Simulation summary

| Formula | Symmetry | Theory | Remark | Result |
|---|---|---|---|---|
| LuNi₂ Laves phase | No. 227 | r2SCAN | - | mean Bader basin volume (Lu) 13.9 Å³; mean Bader basin volume (Ni) 14.5 Å³ |
| Tb₂Al₃Ge₄ | No. 64 | r2SCAN | - | mean Bader basin volume (Tb) 17.5 Å³; mean Bader basin volume (Al) 9.4 Å³; mean Bader basin volume (Ge) 27.4 Å³ |
| Mg₃NiAu₄ | No. 123 | r2SCAN | - | unscreened plasma energy of free electrons 6.56 eV; plasmonic quality −ε1/ε2 at 633 nm 0.92; sunlight absorbed by an opaque piece 22 %; daylight through a 10 nm film 20 %; width of hyperbolic range 0.00 eV; mean interband ε2 from 800 to 2500 nm 46 |
| SrFe₂Ga₃ | No. 63 | r2SCAN | - | net moment 0.00 μB per atom |
| Mg₃RhSn₃ | No. 194 | r2SCAN | metallic, and in good metals electrons carry most of the heat | bulk over shear modulus 2.34; longitudinal sound speed 3.98 km/s; transverse sound speed 2.08 km/s; mean sound speed 2.33 km/s; Debye temperature 250 K; minimum lattice thermal conductivity 0.59 W/(m K) |
| Pt₂Te₃Se | No. 12 | r2SCAN+rVV10 | - | nearest neighbours (Pt–Se) 2.58 Å; nearest neighbours (Pt–Te) 2.67 Å |
| RhCu5Zn2 | Pbam | r2SCAN | - | absorption of a small sphere in water (400 to 700 nm) 18 μm²/μm³; absorption of a small sphere in water (700 to 1350 nm) 4.3 μm²/μm³ |
| Ag₄Cl₅ | No. 2 | r2SCAN+rVV10 | - | wavelength (dip in reflectance) 630 nm; reflectance (dip in reflectance) 7 % |